Calculated properties

Q: What does CCSD(T)//ωB97X-D3(BJ) give for gaseous Te(NHMe)(NEtMe) (name: (ethylmethylamido)(methylamido)tellurium) (remark: not checked against measurements; the ion is at best metastable)?
A: The IE_ad is 7.12 eV.

Q: What does ωB97M-V/SMD//B3LYP-D4 give for the aqueous cleavage of the Si-O bond of Si(OH)3-OAl(OH)3⁻ (a cluster model of a silicate of Al) by F⁻ (explicit solvation by 3 further H2O, 1 mol dm⁻³ etchant, by an associative mechanism) (remark: this method missed its lab check; continuum solvation is poor at so high a charge; includes the metal's uptake of water; the metal may hold too few waters; forms with a further bridge, which can be much lower, were left out)?
A: The ΔG(INT1, adduct) at 25 °C relative to separated reactants is 58.1 kJ/mol, the relative free energy of the second transition structure (H transfer) at 25 °C, with the sum of the isolated reactants set to zero is 89.9 kJ/mol, the relative free energy at 25 °C of the adduct formed as the second intermediate, with the sum of the isolated reactants set to zero is 67.4 kJ/mol and the Gibbs free energy of TS3 (Si-O bond cleavage) relative to the separated reactants at 25 °C is 89.6 kJ/mol.

Q: What does rev-vdW-DF2 give for SiCl4 adsorbed on Si-terminated PtSi(011) (axes b < a < c) with 10.1 Pt per nm² adsorbed beforehand (in-plane cell area 1.58 nm²)?
A: The d(Cl_ads–Pt_surf), shortest is 2.62 Å and the maximum Cl-Si bond length within the adsorbate is 2.08 Å.

Task: estimate the G0W0@ωB97X-D3(BJ)//ωB97X-D3(BJ) result for gaseous Mn(CO)3 (name: tricarbonylmanganese) (remark: not checked against measurements).
Answer: vertical ionization energy from occupied level 7 (counted from the HOMO, degenerate levels as one) 9.2 eV, vertical ionization energy from occupied level 8 (counted from the HOMO, degenerate levels as one) 14.2 eV, vertical ionization energy from occupied level 9 (counted from the HOMO, degenerate levels as one) 14.6 eV, vertical ionization energy from occupied level 10 (counted from the HOMO, degenerate levels as one) 14.9 eV, vertical ionization energy from occupied level 11 (counted from the HOMO, degenerate levels as one) 15.6 eV and vertical ionization energy from occupied level 12 (counted from the HOMO, degenerate levels as one) 16.1 eV

Q: What does r2SCAN+rVV10 give for the reaction B(C2H5)2* → BH(C2H5)* + C2H4(g) (β-hydride elimination; the group's β H atom goes to the B atom that bore the alkyl) at the two atoms of one dimer (Ge-B(C2H5)2 and Ge-H) on otherwise H-covered Si(001)-2×1, with its top layer of Ge (in-plane supercell area of 2.36 nm²)?
A: The ZPE correction to the reaction energy, to the separated products is -0.19 eV.

Task: estimate the r2SCAN+rVV10 result for the reaction Cl* + H* → HCl(g) (recombinative desorption) at two top atoms that face each other across a trough (In-Cl and P-H) on otherwise adsorbate-free InP(110) surface (A = 1.47 nm² per surface cell) (remark: not checked against measurements).
Answer: net reaction energy to the desorbed, separated products 1.38 eV, E_rxn, adsorbed final state, no desorption 1.02 eV and desorption energy of the volatile product 0.37 eV

Task: estimate the r2SCAN molecular dynamics result for one impact of a neutral 50 eV Ar atom on Mo(110)-(2×1)-O, 0.5 ML O in threefold hollow sites (incident at 30° from the normal, on a line that passes 0.18 Å from Mo at the top and 1.82 Å from O 1.1 Å above the top, slab at 0 K) (remark: one trajectory, not a mean).
Answer: max. Ar depth relative to the highest host atom (positive below, negative above) -1.11 Å, closest approach d_min of the incident particle to any Mo atom 1.36 Å, closest approach d_min of the incident particle to any O atom 1.99 Å, maximum recoil energy of any Mo target atom 32.53 eV and maximum recoil energy of any O target atom 1.07 eV

Task: estimate the r2SCAN with semicore states result for an O atom (bonded to 1 Ga and 3 Zn at 1.85 to 2.11 Å) in amorphous Ga-Zn-O with Ga:Zn = 1:5 (melt-quench model no. 3, without defects) (remark: such values missed their lab check; a learned potential made the glass).
Answer: ¹⁷O quadrupole coupling C_Q (eQV_zz/h) -2.96 MHz

Task: estimate the r2SCAN ΔSCF on r2SCAN+rVV10 geometries result for an N atom (in C9H17N2Zr; bonded to 2 C and Zr) of reacted ZrCp(NMe2)3 (split into C9H17N2Zr (on Si and Ti) and C2H6N (on Ti)) on pristine C54 TiSi2(001) (θ = 0.64 nm⁻²) (remark: not checked against measurements; the thin slab distorts; the surface is metastable, as it has a lower form; other products may be lower).
Answer: core-level N 1s binding-energy shift (relative to N bonded to 2 C and Zr in gaseous ZrCp(NMe2)3, a mean over 3 such atoms, after adding the adsorbate-free surface's work function) -1.20 eV, initial-state part of the N 1s shift (relative to N bonded to 2 C and Zr in gaseous ZrCp(NMe2)3, a mean over 3 such atoms, after adding the adsorbate-free surface's work function) 0.76 eV and final-state (screening) part of the N 1s shift (relative to N bonded to 2 C and Zr in gaseous ZrCp(NMe2)3, a mean over 3 such atoms, after adding the adsorbate-free surface's work function) -1.96 eV

Task: estimate the r2SCAN on HSE06 geometries result for a Zr vacancy defect (Vac_Zr) in zircon-type ZrSiO4 (charge -1, spin 1/2, about C1 symmetry, nucleus: Zr with 8 O at 2.11 to 2.29 Å, 4.22 Å from the atom with the most spin) (remark: this charge is never the stable one; the state is in doubt; the isotropic part is numerically unsure by about 3 MHz; the isotropic part lacks core polarization; in a test radical the isotropic part was over 25% off the all-electron value).
Answer: ⁹¹Zr isotropic hyperfine coupling constant 0.65 MHz

Q: What does r²SCAN give for an O atom (bonded to 3 In and 1 Zn; 3.29 Å from the defect) at an O vacancy holding two H (charge +2; as one H on metal and a hydroxyl; the missing O was bonded to 4 In; nearest metals In at 1.9 Å, In at 2.0 Å, In at 2.4 Å, In at 2.6 Å and In at 3.3 Å) in amorphous In-Zn-O with In:Zn = 2:1 (remark: not checked against measurements; a learned potential made the glass; includes a lasting rearrangement of the glass; without the cell's charged background, about 0.2 eV higher per unit of positive charge; with the core hole its sign may differ)?
A: The O 1s BE shift (initial state only) vs. mean O BE of the defect-free film is 0.09 eV and the ΔEB(O 1s, initial state) with respect to the same site in the defect-free cell is 0.12 eV.

Q: What does DD-RSH-CAM give for Ag incorporated on the Al sublattice (Ag_Al) in cubic ordered Ga0.25Al0.75P (P-43m) (alloy with ordered site occupancies)?
A: The PL FWHM (300 K, electron capture, initial charge -1) is 0.25 eV.

Task: estimate the HSE06 on r2SCAN geometries result for Cu on Ga's site at the threading edge (a-type) dislocation in GaN (P63mc) (Burgers vector 1/3⟨11-20⟩, line along [0001], glide plane (1-100), core structure: 5/7 ring, one defect per 10.4 Å of line) (remark: the same calculation in r2SCAN missed its lab check in Si).
Answer: defect–dislocation binding energy (>0 attractive), Fermi level 51% up the band gap, core charge 0, bulk charge -1 2.55 eV and defect–dislocation binding energy for q = 0, positive for attraction 3.19 eV

Task: estimate the B3LYP-D4/C-PCM with 12 explicit outer waters result for [Sn(NH3)(H2O)4]²⁺ in aqueous solution (roughly square pyramidal, singlet).
Answer: average Sn–NH3 bond length 2.307 Å, mean Sn–O(water) bond distance 2.528 Å, number of hydrogen bonds donated to outer-sphere water molecules 6 and number of H-bonds accepted from outer-shell waters 2

Task: estimate the r²SCAN result for Ba incorporated on the Al sublattice (Ba_Al) in cubic ordered Ga0.875Al0.125As (F-43m) (alloy with ordered site occupancies).
Answer: unpaired-spin count for q = +1 0.0, unpaired-spin count for q = 0 1 and unpaired-spin count for q = -1 0.0

Task: estimate the r²SCAN result for an O atom (bonded to 3 In and 1 Zn; to 3 In and 2 Zn without the defect; 3.20 Å from the defect) at an O vacancy (charge 0; the missing O was bonded to 3 In and 2 Zn; nearest metals Zn at 1.6 Å, In at 1.9 Å, In at 2.4 Å, Zn at 2.4 Å and In at 2.7 Å) in amorphous In-Zn oxide (In:Zn = 1:2) (remark: not checked against measurements; a learned potential made the glass; includes a lasting rearrangement of the glass; with the core hole its sign may differ).
Answer: O 1s BE shift (initial state only) vs. mean O BE of the defect-free film -0.20 eV and ΔEB(O 1s, initial state) with respect to the same site in the defect-free cell -0.14 eV

Task: estimate the PBEsol on r2SCAN geometries result for Sc incorporated on the Ni sublattice (Sc_Ni) in cubic Ni3Si (Pm-3m) (chemical potentials bounded by the elemental phases or spontaneous vacancy formation, competing compounds not considered) (remark: not checked against measurements).
Answer: dissolution energy of Sc from bulk Sc (Ni-rich) 0.49 eV and dissolution energy of Sc from bulk Sc (Si-rich) -0.22 eV

Q: What does rev-vdW-DF2 give for the band of the umbrella of CH3 bonded to Al (the higher in wavenumber of 2 such; one mode per cell) at the reacting site before the step AlMe2* → AlMe* + Me* (earlier: AlMe3 monomer dissociates at its bond to Me) on bare amorphous-InGaZnO4 surface (in-plane cell area of 1.2 nm²) (remark: not checked against measurements; one small patch, and a learned potential made the glass)?
A: The per-cell infrared absorption intensity for light polarized normal to the surface is 0.0 km/mol.

Task: estimate the RPBE//rev-vdW-DF2 result for the reaction HI* → H* + I* on Ir(111) precovered with 2.9 PF3 per nm² (1.03 nm² cell) (remark: the saddle is mainly another motion than the bond's breaking).
Answer: activation barrier relative to the adsorbed reactant 0.24 eV and reverse barrier height, Eb,rev, from products at infinite separation on the surface 1.69 eV

Q: What does r2SCAN ΔSCF on HSE06 geometries give for an Al atom (bonded to 1 H at 1.68 Å and 4 O at 1.78 to 1.96 Å; bonded to the added H; 1.6 Å into the amorphous Al2O3 from the interface) at interstitial H (charge -1; 2.2 Å into the amorphous Al2O3 from the interface) in a stack of bilayer of a-Al2O3 on top of a-SiO2 (remark: atoms' shifts narrowly missed their lab check; one small model of the interface; includes a wider rearrangement of the stack; the frozen core made Al's shifts 12% off in test molecules)?
A: The Al 2p chemical shift from the average binding energy in the bulk-like region of the amorphous Al2O3 in the absence of the defect is -0.19 eV.

Task: estimate the r²SCAN result for a regular Si-Si bond near the SiO2/Si(001) interface (model 2) (1.9 Å into the Si from interface 1, total charge 0, reaction: Si-Si + NH3 → Si-NH2 + H-Si) (remark: one path at one site in one model; an end point may not be fully relaxed; the path dips below its start; not checked against measurements).
Answer: energy change of the reaction (products minus reactants) -0.06 eV

Q: What does r²SCAN give for a freestanding 0.57-nm-thick (001)-oriented thin film of tetragonal TaP (I41md) (4-atomic-layer slab, asymmetric termination, ordered H adsorption on the Ta-terminated top side at a coverage of 9 × 10¹⁴ atoms/cm²) (remark: not checked against measurements; the relaxation wasn't fully converged; magnetic here, unlike the bulk, perhaps spuriously)?
A: The energy of adsorption per hydrogen atom from 1/2 H2, negative when bound, neglecting zero-point vibrations is -1.06 eV.

Task: estimate the RPBE result for a single Co adatom on Ru(0001) with a quarter monolayer of O (remark: the same calculation in r2SCAN+rVV10 missed its lab check on metal adatoms; functionals disagree on its spin; the added element's arrangement is assumed).
Answer: atomic adsorption energy with respect to the isolated atom (negative means binding) -2.907 eV

Task: estimate the r2SCAN-D4/SMD//B3LYP-D4 with 12 explicit outer waters result for the aqueous equilibrium [Fe(H3SiO4)(H2O)5]⁺ + H3SiO4⁻ ⇌ [Fe(H3SiO4)2(H2O)4] + H2O (ligand, in any protonation state: silicate) (remark: the same calculation in ωB97M-V/SMD missed its lab check; the method's mean absolute error on like measurements is 2.9 log units).
Answer: log10 K_assoc at T = 25 °C 3.9

Task: estimate the LDA on r2SCAN+rVV10 geometries result for the 6-cation-layer rutile (P42/mnm) TiO2(110) slab in vacuum (2×1 cell with bare faces: 1 Hf substituted for Ti, 38 Å² cell, dopant layer = 2nd cation layer from the surface) (remark: not checked against measurements).
Answer: solution energy (taking up monoclinic HfO2 and giving off rutile TiO2) 0.486 eV per Hf and E_vac offset change vs. undoped film (dopant-side face − far face) 0.27 eV

Task: estimate the transition-state theory on r2SCAN+rVV10 result for the reaction Si-O + HCl → Si-Cl + H-O of one molecule with one Si-O bond in Hf2Si2O5N2 in the amorphous state (for one representative 1.67 Å Si–O bond, attacked Si coordinated by 2 O and 2 N, leaving O by 2 Si, Si–O–Si angle 129°) (remark: not checked against measurements; a learned potential made the glass; other bonds change too; the highest of 2 saddles; rough, as the saddle's unstable mode wasn't resolved; no tunnelling or back reaction).
Answer: log10 of the pre-exponential factor in s⁻¹ at 25 °C, including the zero-point contribution 11.9, log10 of the pre-exponential factor in s⁻¹ at 400 °C, including the zero-point contribution 12.3 and log10 of the pre-exponential factor in s⁻¹ at 900 °C, including the zero-point contribution 12.4

Task: estimate the HSE06 on r2SCAN+rVV10 geometries result for Pca2₁ ZrO2 with 6.25% Lu on cation sites, compensated by vacancies on 1.56% of O sites (Zr30Lu2O63 SQS supercell, one configuration, matched to the polar phase's (111) plane at +2% biaxial strain, own lowest-energy orientation) (remark: not checked against measurements).
Answer: energy referenced to the polar Pca21 film 0.0 meV per formula unit

Task: estimate the optB88-vdW//rev-vdW-DF2 result for the reaction 2 Ni(CH2CHCH2)Cp(g) + 2 SiHCl3(g) → Ni2Si(s) + 2 CpH(g) + SiCl2(g) + 3 C2H2(g) + 4 HCl(g) (remark: this method missed its lab check, putting depositions too far uphill).
Answer: reaction energy without zero-point or thermal corrections 8.79 eV, reaction Gibbs energy at 200 °C with all gaseous species at partial pressures of 1 bar 3.93 eV, reaction Gibbs energy at 300 °C with all gaseous species at partial pressures of 1 bar 3.03 eV and reaction Gibbs energy at 400 °C with all gaseous species at partial pressures of 1 bar 2.14 eV

Q: What does r2SCAN+rVV10//rev-vdW-DF2 give for the reaction Zr(cyclo[CCHCHCHCH])CpCl2* → ZrCpCl2* + cyclo[CCHCHCHCH]* on Al-terminated D023-ZrAl3(110) (remark: the same calculation in rev-vdW-DF2 missed its lab check)?
A: The activation barrier relative to the adsorbed reactant is 0.42 eV.

Q: What does r2SCAN+rVV10 give for the reaction Si-Si + HCl → Si-Cl + H-Si of one molecule with one Si-Si bond in a-SiOₓ (x = 1.75, Si40O70 model) (typical 2.29 Å Si–Si bond, attacked Si bonded to 3 O and 1 Si, leaving Si to 3 O and 1 Si at angles 108°, 109°, 111° to the bond, molecule adjacent but unreacted) (remark: the glass is a bond-switching model)?
A: The atoms-in-molecules (AIM) charge on the Si undergoing attack is 2.20 e, the net Bader charge on the departing Si is 2.73 e, the Bader charge on the Cl atom of the molecule is -0.34 e and the Bader charge on the transferred H atom is 0.34 e.

Task: estimate the DD-PBE0 on HSE06 geometries result for Re incorporated on the Si sublattice (Re_Si) in low quartz (SiO2) (charge state +1, total spin 1, approximate point group C2).
Answer: summed spin population Σρ(O) 0.57 electrons, summed spin population Σρ(Re) 1.40 electrons and summed spin population Σρ(Si) 0.03 electrons

Q: What does HSE06 on r2SCAN geometries give for a Ga atom (bonded to 5 O; to 4 O without the defect; 2.19 Å from the defect) at an O vacancy (charge +2; the missing O was bonded to 3 Ga; nearest metals Ga at 2.2 Å, Ga at 2.6 Å, Ga at 2.6 Å, Ga at 3.1 Å and Ga at 3.2 Å) in amorphous In-Ga-O with In:Ga = 1:2 (remark: such values missed their lab check; a learned potential made the glass; includes a lasting rearrangement of the glass; the sign means little, as η is near 1)?
A: The ⁷¹Ga C_Q is -20.9 MHz.